all-amorphous Al2O3-on-InGa3Zn2O8 stack, O atom (bonded to 2 Ga at 1.82 to 2.10 Å, 1 Zn at 2.01 Å and 1 In at 2.24 Å; 4.6 Å from the defect's centre; 4.6 Å into the amorphous InGa3Zn2O8 from the interface) at an O vacancy (charge +2; 6.5 Å into the amorphous InGa3Zn2O8 from the interface) in a stack | PBEsol ΔSCF on HSE06 geometries (remark: atoms' shifts narrowly missed their lab check; one small model of the interface; includes a wider rearrangement of the stack; atoms move off their sites) | ΔBE (O 1s, same atom, with defect minus without) 0.78 eV | initial-state O 1s binding energy shift relative to the same atom in the defect-free structure 0.76 eV | final-state term of ΔEB(O 1s) relative to the same atom in the defect-free model 0.02 eV
interstitial Mo in amorphous Ta3N5, defect charge +6, EF at mid-gap, mean over cells (lowest-energy site in each) | DFT (r2SCAN) (remark: not checked against measurements; a learned potential made the glass) | solution energy referenced to bulk Mo -2.71 eV | E_sol vs. isolated Mo atom -8.33 eV
amorphous mixed oxide of indium, gallium and zinc in the atomic proportions 1:4:1, O atom (bonded to 1 In, 1 Ga and 1 Zn; 3.33 Å from the defect) at an O vacancy holding one H (charge +1; as H on metal; the missing O was bonded to 1 In and 2 Ga; nearest metals Ga at 2.1 Å, In at 2.5 Å, Ga at 2.6 Å, Ga at 3.2 Å and Ga at 3.4 Å) | HSE06 on r²SCAN geometries (remark: such values missed their lab check; a learned potential made the glass) | ¹⁷O quadrupole coupling constant (C_Q) -4.25 MHz
amorphous SiO2 with 4.1 OH/nm², band of the Hf-O stretch of OH bonded to Hf (mixed with the motion of the slab's own bonds; the higher in wavenumber of 2 such; one mode per cell) at the reacting site before the step O-H* + O-Hf(OH)3* → (O)2Hf(OH)2* + H2O (earlier: HfCl4 binds at O-H and loses Cl as HCl, then H2O replaces the grafted group's Cl with OH, releasing HCl (three times)), A_cell = 1.5 nm² | r²SCAN+rVV10 (remark: one small patch, and a learned potential made the glass; less sure, as it couples to atoms that were held) | contribution of the assigned motion to the band 62 %
orthorhombic nickel monosilicide (space group Pnma, No. 62), substitutional-interstitial As-H pair (As on the Si site), MnP structure type, 96 lattice sites, pair separation 3.39 Å, no common host nearest neighbours, H with 3 Ni and 2 Si nearest neighbours | DFT (r2SCAN) (remark: not checked against measurements) | binding energy Eb (positive values indicate an attractive interaction) -0.021 eV
F-43m AlP host with tin incorporated at 1.56% of the aluminum lattice positions (3.8×10²⁰ cm⁻³), neutral dopants in a periodic supercell, undoped r2SCAN lattice parameters, without SOC | TASK on r²SCAN geometries (remark: the same calculation in HSE06 missed its lab check) | Fermi level relative to the valence band maximum 2.691 eV | electron optical mass 0.397 m_e | plasma energy Ep without background dielectric screening 1.15 eV
SiH2(GeH3)-GeH3 + H2O2 reaction in water (Si–Ge bond oxidation, cluster model of SiGe), 2 extra explicit H2O, [etchant] = 1 M, multistep oxidation pathway | ωB97M-V/C-PCM//B3LYP-D4 (remark: this method missed its lab check; the change with temperature is unreliable; ωB97M-V's barriers for Ge and SiGe are far above those from measured etch rates) | log10(k_Eyring/s⁻¹) per bond at 80 °C with 1 mol/L etchant -8.5
the second transition state in the aqueous cleavage of the Si-O bond of Si(CH3)(OH)2-OSi(OH)3 (a cluster model of a low-k organosilicate) by OH⁻ with N(CH3)4⁺, 3 further explicit waters, etchant at 1 mol/L, its parts already together, associative path; at this point: Si-O breaks | ωB97M-V/SMD//B3LYP-D4 | Wiberg bond index (WBI) for the Si-O bond to the departing group 0.20 | IAO charge on the central Si atom 1.80 e | leaving-oxygen IAO charge -1.05 e